Computed values

formula	case	functional	result
tetragonal (P42/nmc) ZrO2 with Al on 12.5% of the cation sites and compensating vacancies on 3.12% of the O sites, with the dopants filling adjacent cation planes in turn, normal to the polar phase's c axis	stress-free, Zr28Al4O62 cell	r²SCAN+rVV10	effective coordination number of Al 4.1; mean bond distance of Al to its bonded neighbours 1.807 Å; effective coordination number of Zr 6.6; mean bond distance of Zr to its bonded neighbours 2.147 Å; effective coordination number of O 3.0; mean bond distance of O to its bonded neighbours 2.082 Å
layered hexagonal Al<sub>0.67</sub>Sc<sub>0.33</sub>N (layers constrained to be planar) co-doped with 8.33% Zn on the cation sublattice and 8.33% O on the anion sublattice	stress-free, one quasi-random Al28Sc16Zn4N44O4 cell	r²SCAN+rVV10	effective coordination number of Al 4.4; mean bond distance of Al to its bonded neighbours 1.966 Å; effective coordination number of Sc 4.8; mean bond distance of Sc to its bonded neighbours 2.101 Å; effective coordination number of Zn 4.5; mean bond distance of Zn to its bonded neighbours 2.080 Å
cubic zinc-blende Al<sub>0.67</sub>Sc<sub>0.33</sub>N with 8.33% of the cations substituted by Zn and 8.33% by Hf	stress-free, one quasi-random Al24Sc16Hf4Zn4N48 cell	r²SCAN+rVV10	effective coordination number of Al 4.0; mean bond distance of Al to its bonded neighbours 1.915 Å; effective coordination number of Sc 3.9; mean bond distance of Sc to its bonded neighbours 2.075 Å; effective coordination number of Zn 3.9; mean bond distance of Zn to its bonded neighbours 2.057 Å
cubic zinc-blende AlN with 4.17% of the cations substituted by Be and 4.17% by Si	stress-free, one quasi-random Al44Be2Si2N48 cell	r²SCAN+rVV10	effective coordination number of Al 4.0; mean bond distance of Al to its bonded neighbours 1.886 Å; effective coordination number of Si 4.0; mean bond distance of Si to its bonded neighbours 1.770 Å; effective coordination number of Be 3.9; mean bond distance of Be to its bonded neighbours 1.822 Å
layered hexagonal Al<sub>0.67</sub>Sc<sub>0.33</sub>N (flatness imposed) with an P content of 4.17% on the anion sublattice	stress-free, one quasi-random Al32Sc16P2N46 cell	r²SCAN+rVV10	effective coordination number of Al 4.4; mean bond distance of Al to its bonded neighbours 1.976 Å; effective coordination number of Sc 4.7; mean bond distance of Sc to its bonded neighbours 2.133 Å; effective coordination number of N 4.5; mean bond distance of N to its bonded neighbours 2.014 Å
layered hexagonal (held flat) AlN with Zn on 16.7% of the cation sites and Si on 16.7% of the cation sites	clamped to the wurtzite phase's (0001) plane at 0% biaxial strain, one quasi-random Al32Zn8Si8N48 cell	r²SCAN+rVV10	effective coordination number of Al 3.4; mean bond distance of Al to its bonded neighbours 1.818 Å; effective coordination number of Zn 3.4; mean bond distance of Zn to its bonded neighbours 1.917 Å; effective coordination number of Si 3.3; mean bond distance of Si to its bonded neighbours 1.706 Å
NaCl-type AlN with Nd substituting 4.17% of the cations	stress-free, one quasi-random Al46Nd2N48 cell	r²SCAN+rVV10	effective coordination number of Al 5.8; mean bond distance of Al to its bonded neighbours 2.035 Å; effective coordination number of Nd 6.0; mean bond distance of Nd to its bonded neighbours 2.267 Å; effective coordination number of N 5.8; mean bond distance of N to its bonded neighbours 2.040 Å
AlN in the NaCl (B1) structure containing 4.17% indium and 4.17% gadolinium on the metal sites	stress-free, one quasi-random Al44In2Gd2N48 cell	r²SCAN+rVV10	effective coordination number of Al 5.8; mean bond distance of Al to its bonded neighbours 2.038 Å; effective coordination number of Gd 6.0; mean bond distance of Gd to its bonded neighbours 2.253 Å; effective coordination number of In 6.0; mean bond distance of In to its bonded neighbours 2.189 Å
tetragonal (P42/nmc) ZrO2 with Al on 3.12% of the cation sites and Cl on 1.56% of the anion sites	stress-free, one quasi-random Zr31AlO63Cl cell	r²SCAN+rVV10	effective coordination number of Al 4.1; mean bond distance of Al to its bonded neighbours 1.809 Å; effective coordination number of Zr 6.5; mean bond distance of Zr to its bonded neighbours 2.150 Å; effective coordination number of O 3.2; mean bond distance of O to its bonded neighbours 2.133 Å
cubic zinc-blende AlN with 16.7% of the cations substituted by Mg and 16.7% by Sn	stress-free, one quasi-random Al32Mg8Sn8N48 cell	r²SCAN+rVV10	effective coordination number of Al 3.9; mean bond distance of Al to its bonded neighbours 1.900 Å; effective coordination number of Sn 4.0; mean bond distance of Sn to its bonded neighbours 2.055 Å; effective coordination number of Mg 4.0; mean bond distance of Mg to its bonded neighbours 2.055 Å
(Sr, Hf) co-doped layered hexagonal AlN with 12.5% Sr and 12.5% Hf on the cation sites, layers held flat	stress-free, one quasi-random Al36Sr6Hf6N48 cell	r²SCAN+rVV10	effective coordination number of Al 4.4; mean bond distance of Al to its bonded neighbours 1.971 Å; effective coordination number of Hf 4.7; mean bond distance of Hf to its bonded neighbours 2.099 Å; effective coordination number of Sr 4.8; mean bond distance of Sr to its bonded neighbours 2.404 Å
wurtzite Al0.67Sc0.33N with Hf on 8.33% of the cation sites and C on 8.33% of the anion sites	stress-free, one quasi-random Al28Sc16Hf4C4N44 cell	r²SCAN+rVV10	effective coordination number of Al 4.0; mean bond distance of Al to its bonded neighbours 1.923 Å; effective coordination number of Sc 4.1; mean bond distance of Sc to its bonded neighbours 2.100 Å; effective coordination number of Hf 4.2; mean bond distance of Hf to its bonded neighbours 2.079 Å
(Ga, La) co-doped layered hexagonal AlN with 8.33% Ga and 8.33% La on the cation sites, layers held flat	stress-free, one quasi-random Al40Ga4La4N48 cell	r²SCAN+rVV10	effective coordination number of Al 4.2; mean bond distance of Al to its bonded neighbours 1.943 Å; effective coordination number of Ga 4.5; mean bond distance of Ga to its bonded neighbours 2.015 Å; effective coordination number of La 4.7; mean bond distance of La to its bonded neighbours 2.313 Å
cubic zinc-blende AlN with 8.33% of the cations substituted by Mg and 4.17% by V	stress-free, one quasi-random Al42Mg4V2N48 cell	r²SCAN+rVV10	effective coordination number of Al 3.9; mean bond distance of Al to its bonded neighbours 1.890 Å; effective coordination number of V 4.0; mean bond distance of V to its bonded neighbours 1.820 Å; effective coordination number of Mg 3.9; mean bond distance of Mg to its bonded neighbours 2.034 Å
tetragonal P42/nmc HfO<sub>2</sub> co-doped with Al on 6.25% of cation sites and H on 3.12% of anion sites	stress-free, one quasi-random Hf30Al2O62H2 cell	r²SCAN+rVV10	effective coordination number of Al 4.0; mean bond distance of Al to its bonded neighbours 1.818 Å; effective coordination number of Hf 6.5; mean bond distance of Hf to its bonded neighbours 2.121 Å; effective coordination number of O 3.1; mean bond distance of O to its bonded neighbours 2.097 Å
tetragonal P42/nmc ZrO<sub>2</sub> with Al and V substituting 3.12% and 3.12% of the cations, respectively	stress-free, one quasi-random Zr30AlVO64 cell	r²SCAN+rVV10	effective coordination number of Al 4.0; mean bond distance of Al to its bonded neighbours 1.847 Å; effective coordination number of Zr 6.5; mean bond distance of Zr to its bonded neighbours 2.145 Å; effective coordination number of V 4.0; mean bond distance of V to its bonded neighbours 1.745 Å